Calculated properties

LDA on r²SCAN+rVV10 geometries gives a free-standing (-101) film of 8 cation layers cut from monoclinic (P21/c) ZrO2 (with 3 × (O replaced by NH) on each face per 35 Å² cell) (remark: not checked against measurements) a surface energy (mean of both faces, relative to the crystal and free NH3 and H2O at 0 K) of 2.78 J/m2, an energy relative to the bulk monoclinic (P21/c) phase and free NH3 and H2O at 0 K of 768.2 meV per cation and an energy change from the bare film (per O replaced by NH, taking up NH3 and giving off H2O, negative if favorable) of 0.932 eV.
transition-state theory on rev-vdW-DF2//r²SCAN+rVV10 predicts that the reaction [C4H9O3P]H* + Ru(EtCp)2 → [C4H9O3P]Ru(EtCp)* + EtCpH (Ru(EtCp)2 = bis(ethylcyclopentadienyl)ruthenium) at a full inhibitor layer of butylphosphonic acid (bound by BuPO3H2 + OH* → PC4H10O3* + H2O; 1.4 per nm²) on amorphous WO3 with 4.1 OH/nm² (model of the native oxide on W) (surface cell area 1.46 nm², p = 10 Pa) (remark: not checked against measurements; its electronic state is in doubt; may be too low, as electrons probably enter the slab's coarsely sampled conduction band; one patch of a glass that a learned potential made; with estimated vibrations) has a log10 of the rate constant of the reaction from the adsorbed state in s⁻¹ (250 °C) of -10.8.
harmonic transition-state theory on r²SCAN+rVV10//rev-vdW-DF2 predicts that the reaction H2O* → OH* + H* on Ru/Si-terminated CsCl-type RuSi(110) (remark: the same calculation in rev-vdW-DF2 missed its lab check on barriers) has a log10 of the forward rate constant in s⁻¹ (200 °C) of 2.7, a log10 of the forward rate constant in s⁻¹ (300 °C) of 4.3, a log10 of the forward rate constant in s⁻¹ (400 °C) of 5.4, a log10 of the backward rate constant in s⁻¹ (300 °C, per site at unit coverages) of 2.7 and a log10 of the reaction probability per collision from the gas (300 °C) of -6.1.
HSE06 on r²SCAN geometries predicts that a hydroxyl's H at interstitial H (charge -1; with two electrons trapped on metals) in amorphous InGaZnO4 generated with a cooling rate of 270 K/ps (remark: such values missed their lab check, which had only other elements; a learned potential made the glass; some sites may ionize in a larger cell; some sites aren't minima in HSE06; most sites include a lasting rearrangement of the glass; most sites are probably less stable than at charge +1) has a size of the quadrupole coupling C_Q of ²H (mean over 32 sites) of 0.248 MHz, a size of the quadrupole coupling C_Q of ²H (lowest of 32 sites) of 0.105 MHz, a size of the quadrupole coupling C_Q of ²H (highest of 32 sites) of 0.319 MHz, a scatter (1σ) of the size of the quadrupole coupling C_Q of ²H (over 32 sites) of 0.053 MHz, a size of the quadrupole coupling C_Q of ²H (mean over the 3 sites where its O is bonded to 2 Ga and 1 Zn) of 0.238 MHz and a size of the quadrupole coupling C_Q of ²H (mean over the 4 sites where its O is bonded to 2 In) of 0.230 MHz.
HSE predicts that nitrogen replacing a dangling-bond germanium atom back-bonded to three germanium atoms close to the Ge(001)–Al2O3 interface (0.3 Å inside the Ge from interface 1, where its top (001) surface meets Al2O3) (remark: one site in one model; one charge is only metastable; the defect moves or rebonds away from this site; this method missed its lab check) has a transition level above valence band of Ge (+2/+1) of -0.10 eV and a transition level above valence band of Ge (+2/0) of -0.14 eV.
r²SCAN + Landauer transport predicts that the Ta-decorated (11-24)[1-100] symmetric tilt grain boundary in hcp Ru (dopant on Ru site, 3.1 dopant atoms/nm²) (remark: this method missed its lab check on pure metals' clean boundaries; may not be converged) has a specific resistance added to the clean boundary's of -0.014 fΩ m², a specific resistance of 0.729 fΩ m², a mean electron reflection probability of 56.2 % and a Landauer conductance per area of 0.7714 ×10¹⁵ S/m².
PBEsol (partly with r²SCAN force constants) + T-matrix and Boltzmann transport gives bismuth substituting for silicon in zinc-blende Ge0.5Si0.5 [F-43m] (ordered structure, +1 charge state, defect concentration 1×10²⁰ cm⁻³, electron-phonon scattering neglected) (remark: the same calculation in r2SCAN missed its lab check on dopants that give free carriers; from a small supercell, whose images affect the defect strongly; the real, disordered material conducts heat much less well) a mean phonon-defect scattering rate from the mass change alone (0.5 THz) of 0.082 ns⁻¹, a mean phonon-defect scattering rate from the mass change alone (1 THz) of 2.1 ns⁻¹, a mean phonon-defect scattering rate from the mass change alone (1.5 THz) of 35 ns⁻¹, a mean phonon-defect scattering rate from the mass change alone (2 THz) of 190 ns⁻¹, a mean phonon-defect scattering rate from the mass change alone (3 THz) of 33 ns⁻¹ and a mean phonon-defect scattering rate from the mass change alone (4 THz) of 36 ns⁻¹.
DD-r²SCAN + one-dimensional multiphonon theory with HSE06 coupling gives substitutional gold in diamond cubic Si (total magnetization (μB): 1 for q = 0, 0 for q = -1) (remark: the spin is unsure; the carrier changes its orbital on the way; from an extrapolated curve; such values missed their lab check badly, and real capture can be far faster) a direct multiphonon capture cross-section at 300 K (electron capture at charge 0) of 1.5e-21 cm².
optB88-vdW//rev-vdW-DF2 predicts that the reaction Ti(CH3CH(CH2)CH3)Cl3* + H* → TiCl3* + CH3CH(CH3)CH3* on Al-terminated γ-TiAl(110) (remark: the same calculation in rev-vdW-DF2 missed its lab check; a much lower path may exist) has an activation barrier from the separately adsorbed reactants of 1.30 eV.
HSE06 on r²SCAN+rVV10 geometries predicts that wurtzite Al0.75Sc0.25N with La on 8.33% of the cation sites ((0001) film at +3% biaxial strain, one quasi-random Al32Sc12La4N48 cell, uniform polarization reversal through the layered hexagonal structure) has a calculated band gap (at the transition state) of 2.54 eV.
rev-vdW-DF2 with HSE06 band edges predicts that an interstitial nickel atom in ZB InP (Δμi = 0 for all elements, relative to the elemental phases) (remark: a lower state may be missing; not checked against measurements) has a formation energy with Fermi level in mid gap of 1.26 eV and a most stable charge with Fermi level in mid gap of 0.00 e.
ωB97X-D3(BJ) gives gaseous AlH(CH3)2 a dipole moment of 0.75 D.
CCSD(T)//ωB97X-D3(BJ) predicts that gas-phase CO⁺ formation via e⁻ + FeF(CO) → FeF + CO⁺ + 2e⁻ (remark: not checked against measurements; a ground state's spin is unsure) has a thermochemical threshold energy at 0 K of 15.21 eV.
r²SCAN on r²SCAN+rVV10 geometries gives an F atom (bonded to Ta of the surface; F-surface Ta 1.91 Å; one of 3 alike) of reacted hexafluorobutadiene (split into C4F2 (on N and Ta) and 4 × F (on Ta)) on clean, distorted cubic TaN(100) surface (surface coverage 0.65 nm⁻²) (remark: the thin slab distorts; the surface is metastable, as it has a lower form; other products may be lower) a Bader charge of F (ground state) of -0.69 e, a Bader charge of F (with the core hole, counting its charge) of 0.00 e, an adsorbate's gain of Bader electrons with the core hole (which overstates the charge transfer) of 0.44 and a range of the initial-state F 1s shifts over the like atoms (highest less lowest) of 0.06 eV.
HSE gives interstitial N in BN [F-43m] (charge 0, spin 1/2, about D2 symmetry, nucleus: B with 4 N at 1.55 to 1.56 Å, 6.03 Å from the atom with the most spin, mean of 4 alike) (remark: in a test radical the isotropic part was over 25% off the all-electron value) an isotropic ¹¹B hyperfine coupling a of 1.76 MHz and an axial ¹¹B hyperfine coupling b (A∥ = a + 2b) of 0.09 MHz.
r²SCAN predicts that an In atom (neighbours O at 2.03, 2.05, 2.08 and 2.10 Å; nearest metal Zn at 3.00 Å; 5.07 Å from the defect) at an O vacancy (charge +1; the missing O was bonded to 3 Zn; nearest metals Zn at 1.9 Å, Zn at 1.9 Å, Zn at 2.5 Å, Zn at 3.0 Å and Zn at 3.0 Å) in amorphous indium gallium zinc oxide with an atomic ratio of In:Ga:Zn = 1:1:4 (remark: not checked against measurements; a learned potential made the glass; it may ionize in a larger cell; this method's Ga and In couplings were 30 to 70% too small in two measured radicals; the isotropic part lacks core polarization; this form is never the stable one in HSE06) has an isotropic ¹¹⁵In hyperfine coupling of 240 MHz, a principal ¹¹⁵In hyperfine value (smallest in size) of 238 MHz, a principal ¹¹⁵In hyperfine value (middle in size) of 238 MHz and a principal ¹¹⁵In hyperfine value (largest in size) of 244 MHz.
r²SCAN gives a complex of an interstitial hydrogen atom and scandium substituting for hafnium in ordered Hf0.5Zr0.5O2 [Pc] (polar orthorhombic phase, Hf and Zr in alternate (001) planes, charge -2, C1 symmetry, local vibrational mode: the highest of 3) a harmonic wavenumber of 1545 cm-1 and a harmonic wavenumber (D in place of the defect's H) of 1104 cm-1.
ωB97M-V//ωB97X-D3(BJ) gives the gas-phase reaction TaOI⁻ → TaI⁻ + O (remark: not checked against measurements) a dissociation energy at 0 K of 8.31 eV.
PBEsol at r²SCAN's lattice predicts that a complex of carbon substituting for silicon and carbon substituting for oxygen in low quartz (O2Si) (charge +2, C1 symmetry, local vibrational mode: the 2nd highest of 4, mainly a stretch of O-C) (remark: its lab check passed, but had no case like this) has a harmonic wavenumber of 1536 cm-1.
transition-state theory on r²SCAN-D4//PBE0-D3(BJ) predicts that the gas-phase reaction BiEt3 → BiHEt2 + C2H4 (remark: not checked against measurements) has a log10 of the high-pressure rate constant in s⁻¹ (200 °C) of -8.8, a log10 of the high-pressure rate constant in s⁻¹ (300 °C) of -4.8 and a log10 of the high-pressure rate constant in s⁻¹ (400 °C) of -2.0.
rev-vdW-DF2 gives the reaction AlH(CH3)2Cl* → AlH(CH3)2* + Cl* on Al/Ni-terminated NiAl(110) (remark: this method puts whole depositions too far uphill) a reaction energy (each species adsorbed separately) of -0.42 eV.
r²SCAN-D4/SMD//B3LYP-D4 predicts that the aqueous cleavage of the Ge-O bond of Ge(OGeH3)(OH)2-OGeH3 (a cluster model of GeO2) by F⁻ (3 further explicit waters, etchant at 1 mol/L, associative path) (remark: this method missed its lab check) has a Gibbs energy of the reactant complex relative to the separated reactants (25 °C) of 9.6 kJ/mol, a Gibbs energy of the first transition state relative to the separated reactants (Ge-F forms, 25 °C) of 24.1 kJ/mol, a Gibbs energy of the intermediate relative to the separated reactants (adduct, 25 °C) of 6.0 kJ/mol, a Gibbs energy of the second transition state relative to the separated reactants (Ge-O breaks and 2 H transfers, 25 °C) of 51.6 kJ/mol and a Gibbs energy of the product complex relative to the separated reactants (25 °C) of 11.9 kJ/mol.
B3LYP-D4/C-PCM predicts that the second transition structure along the aqueous pathway for H3O⁺-assisted V–O scission by HF in V2O5 modeled as a VO(OH)2-OVO(OH)2 cluster (3 further explicit waters, etchant at 1 mol/L, its parts already together, a path on which the metal first binds the new group; at this point: H transfer) has a V-O distance (bond to the leaving group) of 2.031 Å and a magnitude of the imaginary frequency of 640 cm-1.
HSE gives an interstitial hydrogen atom in 2H-Se2W (remark: not checked against measurements) a transition level above valence band (+1/0) of 1.12 eV and a transition level below conduction band (+1/0) of 0.40 eV.
transition-state theory on r²SCAN+rVV10 predicts that MoOF4 adsorbed on β-Si3N4(0001) with 6.0 OH and 6.0 NH per nm² (1.50 nm² cell) (remark: not checked against measurements; includes a surface proton's move; the slab has a lower form) has a Arrhenius activation energy of molecular desorption (250 °C) of 1.07 eV, a log10 of the prefactor of molecular desorption in s⁻¹ (250 °C) of 17.1, a log10 of the rate constant of molecular desorption in s⁻¹ (150 °C) of 4.3, a log10 of the rate constant of molecular desorption in s⁻¹ (250 °C) of 6.8, a log10 of the rate constant of molecular desorption in s⁻¹ (350 °C) of 8.4 and a log10 of the rate constant of molecular desorption in s⁻¹ (450 °C) of 9.6.
r²SCAN gives an extra Ru atom in PSG with P:Si = 1:8 (q = 0, mean over supercells) (remark: not checked against measurements; the glass is a bond-switching model) a barrier to migrate 10 Å from its lowest site of 1.98 eV.
PBE0-D3(BJ)/SMD//B3LYP-D4 with no outer waters predicts that the aqueous conversion of [MoO(H2O)5]²⁺ (distorted octahedral, singlet) to [Mo(OH)2(H2O)4]²⁺ (octahedral, triplet) (water in the balanced reaction taken as liquid) (remark: not checked against measurements) has a standard Gibbs energy change at 25 °C of 6.1 kJ/mol.
r²SCAN predicts that an O atom (bonded to 3 In; 2.74 Å from the defect) at interstitial H (charge -1; as H on metal; nearest metals In at 1.8 Å, In at 2.2 Å, In at 2.8 Å, In at 3.4 Å and In at 3.5 Å) in amorphous In2O3 (remark: such values missed their lab check; a learned potential made the glass; usually not the lowest form at this charge) has a quadrupole coupling C_Q of ¹⁷O of 5.38 MHz and a field-gradient asymmetry η of 0.52.
scalar-relativistic MP2 predicts that the Rh–Ir pair (neutral atoms, isolated) (pair energy minus the sum of the isolated-atom energies, lowest state found) (remark: not checked against measurements; lacks spin-orbit coupling, which matters here) has an interaction energy (1.1 Å apart) of 147.5 eV, an interaction energy (1.2 Å apart) of 88.52 eV, an interaction energy (1.3 Å apart) of 52.17 eV, an interaction energy (1.4 Å apart) of 29.81 eV and an interaction energy (2.2 Å apart) of -3.293 eV.
RPBE gives a single Ir adatom on Rh(111) (unreacted with the surface) (remark: the same calculation in r2SCAN+rVV10 missed its lab check) a binding energy against the free atom (positive if bound) of 4.45 eV.
ωB97X-D3(BJ) gives gaseous [ZnCl2]2 (name: zinc dichloride dimer) a Hirshfeld charge on each Zn atom of 0.48 e, a least positive Hirshfeld charge on one Cl atom of -0.31 e and a most positive Hirshfeld charge on one Cl atom of -0.17 e.
PBE0-D3(BJ)//ωB97X-D3(BJ) predicts that the gas-phase EI fragmentation pathway GeH3(NiPr2) + e⁻ → GeH2(NiPr2) + H⁺ + 2e⁻ (remark: not checked against measurements) has a thermochemical threshold energy at 0 K of 16.80 eV.